pristine Cu(111), hexafluoroacetylacetone (enol) adsorbed, 0.88 nm² supercell by r2SCAN+rVV10 -> shortest distance from the molecule's C to the surface's Cu 2.02 Å, shortest distance from the molecule's O to the surface's Cu 2.09 Å, elongation of the molecule's most stretched C-O bond on adsorption 10 %, net Bader charge of the adsorbed molecule -1.05 e